formula; space group; system; theory; volume change [%]
Mo4ReS6Te4; #160; at a pressure of 2 GPa; r2SCAN+D3(BJ); -3.833
FeBiO4; I41/a; at 1.5 GPa; r2SCAN; -1.261